Relaxed structures from a DFT study of a Ga vacancy near the interface of SiO2 on the polar faces of GaN

They can include metastable forms and reference structures, such as a clean host or a free molecule. Learned potentials proposed many of the starting structures, and made any amorphous part.

A periodic cell (Ga78H6N75O73Si33, charge +1), relaxed in r2SCAN:
265
Lattice="11.4786 0 0 -0.4415 11.4701 0 0.483 -0.349 25.1699" pbc="T T T"
N 5.608 9.204 0.069
N 5.174 10.345 0.191
N 2.121 8.841 0.26
N 8.497 7.279 0.529
N 3.314 5.848 0.637
N 9.398 4.226 0.664
N 6.309 4.886 0.696
N 0.154 6.52 0.691
N 1.947 0.49 0.807
N 7.201 1.892 0.825
N 1.064 3.54 0.808
N 10.754 9.637 0.849
N 7.9 10.529 0.784
N 10.402 1.279 0.855
N 4.144 2.761 0.89
Ga 1.937 7.204 1.201
Ga 11.152 4.8 1.334
Ga 8.068 5.493 1.266
Ga 10.337 7.806 1.26
Ga 7.325 8.729 1.284
Ga 1.14 10.071 1.305
Ga 6.843 0.076 1.395
Ga 9.011 2.464 1.387
Ga 2.789 4.107 1.367
Ga 5.003 5.991 1.444
Ga 3.512 1.124 1.548
Ga 0.616 1.777 1.483
Ga 5.939 3.172 1.491
Ga 9.586 10.993 1.512
N 8.114 5.546 3.238
N 1.951 7.108 3.202
N 10.308 7.829 3.24
N 7.255 8.612 3.223
N 6.803 0.172 3.325
N 8.997 2.483 3.342
N 2.835 4.046 3.308
N 11.198 4.769 3.294
N 5.06 6.308 3.291
N 4.171 9.377 3.344
N 1.085 10.12 3.272
N 3.727 0.96 3.389
N 0.65 1.731 3.399
N 5.925 3.239 3.396
N 9.484 10.913 3.421
Ga 9.432 4.283 3.949
Ga 3.246 5.855 3.934
Ga 0.185 6.578 3.882
Ga 8.561 7.321 3.917
Ga 5.459 8.15 3.905
Ga 2.454 8.876 3.908
Ga 10.81 9.59 3.947
Ga 1.931 0.398 4.006
Ga 10.343 1.235 4.027
Ga 7.248 1.946 4.004
Ga 4.15 2.774 4.026
Ga 1.059 3.534 3.98
Ga 6.393 5.04 3.99
Ga 7.701 10.374 3.979
Ga 4.605 11.076 3.979
N 1.94 0.426 5.937
N 7.232 1.958 5.935
N 4.135 2.749 5.949
N 1.055 3.508 5.913
N 9.419 4.279 5.9
N 6.359 5.036 5.92
N 3.284 5.816 5.871
N 0.179 6.563 5.856
N 8.554 7.317 5.881
N 5.501 8.077 5.897
N 2.388 8.866 5.902
N 10.794 9.604 5.901
N 7.688 10.366 5.924
N 4.604 11.154 5.947
N 10.34 1.214 5.968
Ga 2.807 4.052 6.546
Ga 11.195 4.782 6.517
Ga 1.951 7.087 6.506
Ga 10.321 7.829 6.528
Ga 4.165 9.345 6.545
Ga 6.809 0.172 6.583
Ga 3.707 0.939 6.559
Ga 0.641 1.721 6.581
Ga 8.993 2.492 6.557
Ga 5.921 3.254 6.57
Ga 8.11 5.551 6.594
Ga 5.042 6.318 6.571
Ga 7.242 8.583 6.581
Ga 1.067 10.107 6.582
Ga 9.466 10.866 6.557
N 1.967 7.071 8.438
N 6.818 0.169 8.532
N 3.692 0.941 8.503
N 0.65 1.707 8.546
N 8.973 2.471 8.488
N 5.902 3.255 8.511
N 2.782 4.052 8.476
N 11.177 4.757 8.46
N 5.041 6.301 8.531
N 10.303 7.827 8.483
N 7.248 8.585 8.546
N 4.176 9.34 8.534
N 9.475 10.851 8.508
N 8.083 5.533 8.562
N 1.061 10.12 8.554
Ga 0.196 6.558 9.016
Ga 10.311 1.195 9.069
Ga 4.101 2.763 9.065
Ga 1.035 3.53 9.142
Ga 2.387 8.823 9.143
Ga 4.593 11.155 9.115
Ga 1.968 0.414 9.207
Ga 7.211 1.967 9.162
Ga 9.42 4.24 9.151
Ga 3.267 5.812 9.176
Ga 8.557 7.311 9.211
Ga 5.504 8.057 9.213
Ga 10.786 9.573 9.206
Ga 7.715 10.366 9.194
Ga 6.309 5.015 9.252
N 4.03 2.788 10.945
N 0.244 6.548 10.891
N 10.312 1.192 10.979
N 7.166 1.962 11.111
N 0.974 3.518 11.148
N 9.398 4.198 11.091
N 3.271 5.804 11.091
N 2.411 8.827 11.097
N 7.762 10.381 11.137
N 4.566 11.179 11.081
N 8.544 7.284 11.201
N 5.515 8.068 11.243
N 10.818 9.504 11.208
N 1.978 0.425 11.297
N 6.248 4.98 11.267
Ga 0.565 1.69 11.504
Ga 4.168 9.376 11.488
Ga 11.137 4.869 11.63
Ga 6.82 0.164 11.74
Ga 3.799 1.07 11.745
Ga 8.962 2.411 11.739
Ga 5.76 3.137 11.729
Ga 10.379 7.639 11.664
Ga 9.55 10.884 11.749
Ga 2.781 4.048 11.784
Ga 8.056 5.457 11.781
Ga 1.933 7.025 11.793
Ga 7.292 8.635 11.918
Ga 1.098 10.04 11.911
Ga 4.938 6.293 11.989
O 10.675 5.957 13.129
O 4.865 1.999 13.198
H 2.756 3.964 13.306
H 1.733 6.887 13.296
O 10.678 -0.051 13.377
O 6.053 11.164 13.433
O 8.844 1.86 13.463
O 8.19 5.254 13.565
O 1.352 9.612 13.645
O 7.383 8.906 13.727
O 4.718 6.353 13.817
Si 9.656 0.771 14.348
Si 9.605 5.499 14.28
Si 6.912 10.277 14.47
Si 4.888 2.344 14.81
O 6.003 3.538 14.908
Si 2.249 9.403 14.949
O 3.367 10.594 14.948
O 10.051 4.156 15.047
O 3.063 8.005 15.023
O 8.201 11.14 15.002
Si 3.852 6.597 15.165
O 3.426 2.826 15.304
O 9.576 6.743 15.326
O 2.75 5.393 15.373
O 10.497 1.566 15.491
O 5.33 1.102 15.736
O 0.898 3.403 15.745
O 5.876 10.092 15.728
Si 10.808 3.078 15.981
Si 2.42 3.918 15.96
Si 4.554 10.999 15.978
O 7.328 5.689 16.067
Si 6.712 4.178 16.218
O 1.36 9.518 16.284
Si 8.445 6.821 16.464
O 4.722 6.671 16.579
O 8.037 8.391 16.671
O 7.802 3.125 16.784
O 10.324 9.786 16.882
O 5.551 4.319 17.345
O 10.26 3.178 17.534
O 2.6 3.95 17.55
Si 0.34 9.549 17.498
Si 8.85 9.532 17.488
O 3.999 10.781 17.489
O 7.946 10.854 17.764
Si 5.187 5.81 17.893
O 9.037 6.377 17.908
Si 8.734 3.061 18.115
O 0.406 8.15 18.334
O 0.72 10.797 18.488
O 6.521 6.305 18.73
Si 2.647 4.754 18.933
Si 4.645 -0.204 19.016
Si 7.801 0.216 19.011
O 8.45 1.684 18.951
O 3.982 5.682 18.961
O 9.16 9.074 19.026
O 6.225 0.166 19.112
O 8.293 4.248 19.139
O 1.356 5.724 19.101
Si 8.058 5.858 19.095
O 3.83 1.16 19.317
Si 0.9 7.206 19.558
Si 0.971 -0.21 20.032
O 2.705 3.589 20.044
O 3.782 10.048 20.026
O 2.195 7.899 20.238
O 1.492 1.283 20.375
Si 2.953 2.035 20.378
Si 9.272 9.98 20.35
O 10.411 11.113 20.365
O 8.514 6.52 20.497
O 7.816 10.844 20.465
O 11.145 7.015 20.614
Si 2.651 9.286 20.93
O 1.34 10.245 20.986
Si 9.713 7.261 21.295
O 9.423 8.864 21.476
O 5.655 0.314 21.776
O 3.771 2.085 21.78
Ga 6.5 10.619 22.091
O 6.016 8.892 22.38
O 3.093 8.963 22.462
Si 4.911 1.388 22.703
O 9.623 6.719 22.839
O 5.029 4.683 23.381
O 0.894 7.726 23.351
O 7.889 -0.317 23.537
O 5.984 2.282 23.536
O 11.124 4.619 23.524
O 2.439 5.329 23.499
O 9.883 2.259 23.58
O 8.381 4.402 23.581
Si 5.833 7.917 23.613
O 1.349 1.332 23.741
O 10.059 10.773 23.73
O 3.975 0.615 23.848
O 6.992 6.757 23.784
O 4.441 7.153 23.788
Si 2.086 8.737 23.768
O 8.442 8.734 23.84
O 1.458 10.259 23.818
Ga 6.622 4.025 23.886
Ga 0.774 5.99 23.888
Si 9.835 3.805 24.005
Si 3.91 5.612 23.999
Si 8.58 7.142 23.986
Ga 11.057 0.993 24.054
Si 2.437 0.246 24.199
Si 8.617 10.282 24.194
H 7.636 1.526 24.968
H 4.73 2.345 25.041
H 1.541 3.105 24.956
H 11.21 9.404 25.002

A periodic cell (Ga78H6N75O73Si33, charge +1), relaxed in r2SCAN:
265
Lattice="11.4786 0 0 -0.4415 11.4701 0 0.483 -0.349 25.1699" pbc="T T T"
N 2.066 8.808 0.278
N 8.447 7.361 0.552
N 9.4 4.269 0.671
N 6.273 4.974 0.736
N 3.285 5.796 0.707
N 0.118 6.517 0.694
N 2.072 0.473 0.837
N 1.068 3.52 0.838
N 7.653 10.544 0.821
N 10.418 1.283 0.909
N 7.253 2.006 0.865
N 4.158 2.746 0.922
N 10.69 9.661 0.861
N 5.272 8.313 1.008
Ga 1.904 7.141 1.184
Ga 11.162 4.781 1.337
Ga 8.048 5.522 1.258
Ga 10.311 7.815 1.251
Ga 1.105 10.105 1.266
Ga 6.556 0.233 1.371
Ga 3.958 0.837 1.365
Ga 9.04 2.5 1.411
Ga 2.825 4.034 1.401
Ga 5.014 6.229 1.431
Ga 7.284 8.728 1.417
Ga 0.706 1.725 1.479
Ga 5.924 3.25 1.495
Ga 9.463 11.008 1.488
N 4.41 9.24 1.696
N 4.378 9.188 3.017
N 1.989 7.077 3.204
N 10.341 7.816 3.244
N 2.842 4.005 3.344
N 11.218 4.754 3.304
N 8.13 5.538 3.251
N 5.073 6.243 3.347
N 7.32 8.591 3.326
N 1.109 10.105 3.253
N 6.827 0.149 3.357
N 3.749 0.904 3.36
N 0.67 1.704 3.405
N 9.022 2.477 3.37
N 5.939 3.207 3.412
N 9.482 10.9 3.411
Ga 3.28 5.791 3.947
Ga 0.197 6.549 3.885
Ga 2.339 8.816 3.905
Ga 10.806 9.587 3.931
Ga 1.981 0.405 3.965
Ga 10.368 1.22 4.015
Ga 7.274 1.939 4.005
Ga 4.155 2.716 3.995
Ga 1.072 3.502 3.982
Ga 9.449 4.274 3.958
Ga 6.41 4.988 3.994
Ga 8.622 7.282 3.954
Ga 5.609 7.972 3.978
Ga 7.722 10.379 4.011
Ga 4.649 11.195 4
N 2.448 8.849 5.842
N 1.962 0.403 5.918
N 7.251 1.935 5.944
N 4.157 2.713 5.941
N 1.069 3.485 5.918
N 9.441 4.264 5.911
N 6.385 5.014 5.934
N 3.303 5.786 5.887
N 0.206 6.549 5.858
N 8.583 7.293 5.909
N 5.516 8.061 5.905
N 10.823 9.585 5.889
N 4.622 11.091 5.923
N 10.36 1.192 5.965
N 7.717 10.348 5.951
Ga 3.717 0.915 6.55
Ga 2.825 4.013 6.543
Ga 11.217 4.759 6.522
Ga 1.979 7.054 6.5
Ga 10.35 7.815 6.537
Ga 6.841 0.152 6.588
Ga 0.661 1.697 6.573
Ga 9.016 2.472 6.556
Ga 5.936 3.23 6.568
Ga 8.132 5.525 6.611
Ga 5.06 6.276 6.583
Ga 7.28 8.569 6.598
Ga 4.195 9.315 6.58
Ga 1.091 10.102 6.566
Ga 9.498 10.852 6.566
N 1.99 7.068 8.424
N 6.831 0.15 8.53
N 3.715 0.917 8.491
N 0.672 1.688 8.54
N 8.992 2.456 8.488
N 5.918 3.238 8.508
N 2.799 4.033 8.475
N 11.198 4.742 8.463
N 5.061 6.287 8.534
N 10.325 7.815 8.484
N 4.193 9.322 8.536
N 1.087 10.098 8.537
N 9.5 10.833 8.514
N 8.103 5.517 8.573
N 7.264 8.569 8.551
Ga 0.218 6.544 9.011
Ga 10.333 1.182 9.067
Ga 4.119 2.743 9.061
Ga 1.054 3.509 9.145
Ga 4.611 11.142 9.126
Ga 1.987 0.398 9.205
Ga 7.228 1.954 9.158
Ga 9.441 4.224 9.153
Ga 3.283 5.795 9.17
Ga 8.58 7.297 9.216
Ga 5.525 8.039 9.226
Ga 2.404 8.809 9.157
Ga 10.809 9.555 9.214
Ga 7.737 10.352 9.198
Ga 6.327 4.995 9.252
N 4.044 2.773 10.938
N 0.269 6.539 10.879
N 10.326 1.184 10.972
N 7.179 1.952 11.104
N 9.416 4.192 11.094
N 3.285 5.794 11.083
N 2.432 8.819 11.104
N 7.781 10.373 11.138
N 4.581 11.168 11.081
N 0.987 3.504 11.153
N 8.561 7.279 11.193
N 5.532 8.061 11.238
N 10.836 9.489 11.213
N 1.993 0.415 11.287
N 6.261 4.965 11.258
Ga 0.575 1.673 11.52
Ga 4.189 9.368 11.509
Ga 11.154 4.867 11.623
Ga 6.84 0.157 11.741
Ga 8.976 2.403 11.731
Ga 5.773 3.125 11.732
Ga 10.399 7.614 11.686
Ga 9.571 10.878 11.75
Ga 3.815 1.061 11.75
Ga 2.798 4.035 11.777
Ga 8.067 5.453 11.77
Ga 1.95 7.014 11.791
Ga 7.311 8.623 11.92
Ga 1.113 10.034 11.915
Ga 4.957 6.281 11.976
O 10.659 6.02 13.091
O 4.877 2.002 13.195
H 2.787 3.956 13.298
H 1.731 6.882 13.29
O 10.713 -0.016 13.361
O 8.836 1.851 13.448
O 6.048 11.137 13.42
O 8.187 5.289 13.555
O 7.383 8.889 13.726
O 1.355 9.646 13.653
O 4.748 6.355 13.794
Si 9.668 0.779 14.335
Si 9.606 5.536 14.259
Si 6.917 10.266 14.466
Si 4.904 2.368 14.808
O 6.006 3.576 14.873
O 3.1 8.039 14.945
Si 2.265 9.425 14.949
O 10.091 4.171 14.953
O 3.367 10.631 14.963
O 8.221 11.128 14.958
Si 3.865 6.623 15.126
O 3.447 2.856 15.308
O 2.755 5.424 15.316
O 9.595 6.758 15.319
O 10.492 1.59 15.476
O 5.355 1.126 15.727
O 0.915 3.413 15.676
O 5.879 10.104 15.721
Si 10.822 3.111 15.932
Si 2.422 3.956 15.921
O 7.314 5.759 16.032
Si 4.568 11.026 15.985
Si 6.711 4.241 16.178
O 1.391 9.473 16.294
Si 8.447 6.874 16.442
O 4.716 6.716 16.543
O 8.064 8.446 16.628
O 7.823 3.208 16.723
O 10.352 9.834 16.84
O 5.542 4.368 17.302
O 10.274 3.265 17.474
O 2.549 4.036 17.511
Si 0.345 9.553 17.491
Si 8.873 9.592 17.456
O 4.02 10.812 17.495
O 7.954 10.904 17.688
Si 5.176 5.856 17.86
O 9.024 6.426 17.888
Si 8.747 3.123 18.06
O 0.355 8.153 18.329
O 0.762 10.787 18.482
O 6.504 6.347 18.699
O 8.48 1.741 18.858
Si 2.624 4.821 18.903
O 3.958 5.75 18.914
Si 4.705 -0.184 19.024
Si 7.852 0.259 18.977
O 9.206 9.126 18.983
O 6.262 0.243 19.079
O 8.29 4.295 19.098
O 1.33 5.766 19.14
Si 8.042 5.902 19.069
O 3.848 1.156 19.354
Si 0.843 7.245 19.582
Si 1.012 -0.167 20.011
O 2.73 3.636 19.984
O 3.866 10.029 20.012
O 2.133 7.977 20.231
O 1.465 1.364 20.287
Si 2.934 2.083 20.33
Si 9.272 10.045 20.314
O 7.916 10.957 20.354
O 10.49 11.099 20.393
O 8.47 6.562 20.476
O 11.094 7.052 20.651
Si 2.685 9.333 20.909
O 1.467 10.395 20.999
Si 9.641 7.317 21.302
O 9.37 8.916 21.448
O 5.531 0.348 21.785
O 3.689 2.181 21.77
O 3.116 8.963 22.438
Si 4.813 1.496 22.688
Ga 6.061 10.735 22.734
O 9.458 6.784 22.853
O 0.936 7.689 23.328
O 4.993 4.688 23.409
O 5.947 2.311 23.506
O 11.035 4.685 23.473
O 7.919 -0.104 23.573
O 9.887 2.283 23.614
O 8.33 4.406 23.607
O 2.375 5.188 23.568
Si 2.111 8.714 23.742
O 5.576 9.34 23.71
O 3.947 0.648 23.823
O 1.327 1.293 23.795
O 8.305 8.828 23.787
O 1.479 10.233 23.836
Ga 6.581 4.047 23.942
Ga 0.75 5.967 23.886
O 4.265 7.097 23.899
O 9.992 10.772 23.881
Si 9.798 3.833 24.011
O 6.844 6.882 23.991
Si 8.455 7.251 24.019
Ga 11.031 1.001 24.108
Si 3.833 5.523 24.078
Si 2.438 0.228 24.245
Si 8.504 10.336 24.247
Si 5.583 7.892 24.32
H 7.71 1.62 25.01
H 1.567 3.096 24.985
H 11.144 9.428 25.013
H 4.749 2.383 25.075

A periodic cell (Ga78H6N75O73Si33, charge +1), relaxed in r2SCAN:
265
Lattice="11.4786 0 0 -0.4415 11.4701 0 0.483 -0.349 25.1699" pbc="T T T"
N 2.114 8.764 0.267
N 8.489 7.148 0.476
N 5.51 7.982 0.58
N 9.362 4.115 0.671
N 6.236 4.8 0.724
N 3.265 5.691 0.662
N 0.128 6.435 0.673
N 1.891 0.389 0.828
N 1.035 3.433 0.829
N 10.667 9.535 0.825
N 7.724 10.351 0.825
N 10.331 1.162 0.889
N 7.108 1.753 0.922
N 4.097 2.529 0.985
Ga 1.929 7.082 1.139
Ga 8.006 5.394 1.219
Ga 10.271 7.691 1.206
Ga 1.045 9.986 1.24
Ga 11.128 4.71 1.31
Ga 5.029 6.265 1.267
Ga 7.183 8.505 1.25
Ga 8.955 2.375 1.394
Ga 2.797 3.973 1.381
Ga 0.575 1.678 1.476
Ga 5.854 3.124 1.516
Ga 9.478 10.871 1.493
Ga 3.547 0.792 1.604
Ga 6.393 11.435 1.588
N 4.381 10.342 2.032
N 4.177 9.541 2.995
N 8.077 5.515 3.223
N 1.952 7.115 3.179
N 10.286 7.79 3.219
N 7.261 8.588 3.238
N 1.021 10.126 3.242
N 2.787 4.034 3.329
N 11.177 4.749 3.284
N 5.014 6.33 3.253
N 0.602 1.705 3.406
N 8.979 2.468 3.356
N 5.875 3.219 3.437
N 9.438 10.875 3.418
N 6.826 0.187 3.484
N 3.651 0.981 3.499
Ga 9.408 4.277 3.933
Ga 6.333 5.046 3.945
Ga 3.245 5.838 3.894
Ga 0.163 6.551 3.855
Ga 8.55 7.274 3.905
Ga 5.532 8.078 3.865
Ga 2.306 8.879 3.866
Ga 10.757 9.551 3.928
Ga 1.862 0.395 4.038
Ga 10.306 1.202 4.021
Ga 1.021 3.51 3.974
Ga 7.703 10.317 4.038
Ga 7.256 2.008 4.054
Ga 4.083 2.807 4.054
Ga 5.083 -0.047 4.178
N 0.157 6.555 5.841
N 5.447 8.105 5.84
N 2.394 8.877 5.832
N 1.02 3.492 5.912
N 9.394 4.275 5.892
N 6.322 5.041 5.902
N 3.252 5.803 5.855
N 8.524 7.305 5.878
N 10.774 9.583 5.889
N 1.896 0.411 5.965
N 10.302 1.195 5.968
N 7.196 1.963 5.977
N 4.095 2.744 5.988
N 7.668 10.35 5.969
N 4.572 11.148 6.023
Ga 11.171 4.769 6.516
Ga 5.002 6.311 6.545
Ga 1.931 7.075 6.474
Ga 10.294 7.811 6.523
Ga 6.822 0.175 6.635
Ga 3.633 0.959 6.618
Ga 0.598 1.718 6.59
Ga 8.972 2.495 6.559
Ga 5.879 3.27 6.585
Ga 2.758 4.051 6.564
Ga 8.075 5.538 6.58
Ga 7.215 8.566 6.582
Ga 4.135 9.33 6.58
Ga 1.034 10.098 6.588
Ga 9.457 10.847 6.57
N 1.944 7.079 8.406
N 3.654 0.934 8.543
N 0.62 1.697 8.54
N 8.94 2.477 8.48
N 5.861 3.258 8.521
N 2.73 4.045 8.498
N 11.157 4.742 8.462
N 8.049 5.531 8.547
N 5.006 6.305 8.512
N 10.278 7.819 8.478
N 7.211 8.577 8.54
N 4.146 9.339 8.538
N 9.457 10.835 8.513
N 6.789 0.166 8.564
N 1.036 10.111 8.556
Ga 10.283 1.198 9.045
Ga 0.176 6.546 8.999
Ga 4.062 2.769 9.087
Ga 9.392 4.247 9.138
Ga 4.56 11.154 9.148
Ga 7.183 1.982 9.165
Ga 0.989 3.493 9.198
Ga 6.278 5.019 9.246
Ga 3.23 5.808 9.171
Ga 8.531 7.302 9.203
Ga 5.474 8.048 9.221
Ga 2.354 8.815 9.152
Ga 10.764 9.556 9.22
Ga 7.697 10.356 9.198
Ga 1.915 0.418 9.253
N 10.243 1.201 10.919
N 0.233 6.538 10.867
N 3.993 2.785 10.963
N 7.132 1.975 11.107
N 9.368 4.22 11.073
N 3.238 5.792 11.089
N 2.388 8.816 11.095
N 7.75 10.381 11.141
N 4.542 11.169 11.116
N 0.913 3.453 11.216
N 8.52 7.286 11.182
N 5.491 8.067 11.237
N 10.799 9.498 11.245
N 1.936 0.422 11.306
N 6.221 4.979 11.255
Ga 4.14 9.362 11.508
Ga 11.115 4.861 11.619
Ga 6.806 0.175 11.732
Ga 0.447 1.597 11.711
Ga 8.93 2.434 11.696
Ga 5.725 3.141 11.743
Ga 10.359 7.608 11.683
Ga 9.548 10.918 11.707
Ga 3.76 1.069 11.765
Ga 2.73 4.031 11.803
Ga 8.026 5.465 11.772
Ga 1.905 7.015 11.791
Ga 7.277 8.629 11.909
Ga 1.098 10.042 11.925
Ga 4.915 6.282 11.976
O 10.634 6.037 13.075
O 10.928 0.292 13.216
O 4.865 2.017 13.205
H 2.748 3.994 13.326
H 1.692 6.918 13.296
O 8.91 1.964 13.446
O 6.16 11.275 13.458
O 8.182 5.288 13.556
O 7.375 8.922 13.707
O 1.442 9.717 13.66
O 4.764 6.343 13.8
Si 9.791 0.9 14.278
Si 9.598 5.558 14.257
Si 7.03 10.337 14.433
Si 4.925 2.389 14.815
O 8.449 11.108 14.782
O 6.036 3.59 14.874
O 3.135 8.04 14.939
Si 2.356 9.457 14.948
O 3.514 10.608 14.95
O 10.112 4.222 14.985
Si 3.906 6.632 15.145
O 3.466 2.874 15.309
O 9.6 6.801 15.295
O 2.796 5.446 15.375
O 10.556 1.651 15.486
O 0.946 3.48 15.723
O 6.054 10.219 15.741
O 5.387 1.168 15.754
Si 10.858 3.174 15.963
Si 2.468 3.973 15.963
O 7.361 5.759 16.037
Si 4.681 11.052 15.994
Si 6.751 4.242 16.18
O 1.49 9.55 16.293
Si 8.487 6.879 16.454
O 4.774 6.741 16.552
O 7.855 3.2 16.732
O 8.116 8.451 16.673
O 10.437 9.787 16.822
O 5.587 4.382 17.304
O 10.302 3.293 17.5
Si 0.433 9.539 17.483
Si 8.971 9.579 17.478
O 4.122 10.796 17.493
O 2.634 3.993 17.55
O 8.082 10.915 17.695
Si 5.236 5.873 17.865
O 9.086 6.405 17.881
Si 8.775 3.126 18.076
O 0.491 8.111 18.265
O 0.797 10.763 18.503
O 6.568 6.369 18.692
O 8.533 1.74 18.875
Si 2.721 4.785 18.94
O 4.03 5.749 18.928
Si 4.792 -0.22 19.034
Si 7.941 0.243 18.99
O 9.332 9.131 19.002
O 6.354 0.194 19.095
O 8.308 4.293 19.109
Si 8.097 5.904 19.071
O 1.419 5.724 19.161
O 3.939 1.118 19.37
Si 0.946 7.223 19.547
Si 1.088 -0.178 20.031
O 2.87 3.607 20.026
O 3.952 9.981 20.005
O 2.217 7.962 20.216
O 1.548 1.355 20.281
Si 3.033 2.042 20.362
Si 9.365 10.03 20.35
O 8.001 10.934 20.369
O 8.549 6.565 20.466
O 10.575 11.09 20.456
O 11.175 7.065 20.583
Si 2.767 9.306 20.918
O 1.566 10.389 20.999
Si 9.744 7.295 21.279
O 9.436 8.886 21.473
O 5.542 0.213 21.82
O 3.758 2.075 21.817
O 3.152 8.938 22.454
Ga 6.1 10.476 22.576
Si 4.857 1.353 22.748
O 9.673 6.694 22.804
O 5.774 8.854 23.11
O 1.01 7.574 23.301
O 4.928 4.403 23.441
O 11.067 4.514 23.527
O 2.344 5.029 23.529
O 6 2.131 23.589
O 9.835 2.136 23.598
O 8.351 4.277 23.582
O 7.014 6.527 23.554
O 4.33 6.873 23.733
Si 2.144 8.633 23.739
O 7.359 11.118 23.658
O 1.272 1.192 23.756
O 8.354 8.606 23.847
O 1.445 10.133 23.828
O 9.945 10.64 23.825
O 3.921 0.532 23.871
Ga 6.59 3.928 23.934
Ga 0.751 5.859 23.861
Si 8.54 7.004 23.913
Si 9.795 3.684 24.007
Si 3.811 5.36 24.022
Si 5.773 7.553 24.032
Ga 10.982 0.86 24.076
Si 2.384 0.138 24.217
Si 8.488 10.141 24.235
H 1.526 3.024 24.975
H 11.114 9.321 24.979
H 7.53 1.352 25.066
H 4.685 2.129 25.137
